Computed values

[HSE06 on r2SCAN+rVV10 geometries] substitutional yttrium at the Hf site in the 180° polarization domain wall lying on (010) in Pca2_1 HfO2, tetragonal pattern kept, polar layers in register, -2% biaxial strain across the polar axis, charge -1, defect at (0, 0, 0) of the non-polar parent cell, one defect per 52 Å² of wall (remark: not checked against measurements; uncorrected for its images' field, which can attract the wall): abs(E_domain 1 − E_domain 2) of the defect = 0.001 eV
[LDA on r2SCAN+rVV10 geometries] lanthanum replacing hafnium paired with a vacancy of oxygen at the 180-degree domain wall on (100) in polar orthorhombic (Pca21) HfO2, DW with inverted tetragonal pattern and registered polar layers, defect charge +1, at (0, 0, 0) and (-0.25, -0.25, 0.25) in non-polar parent-cell coordinates, 3c-O site, wall area per defect 51 Å² (remark: not checked against measurements; uncorrected for its images' field, which can attract the wall): abs(E_domain 1 − E_domain 2) of the defect = 0.000 eV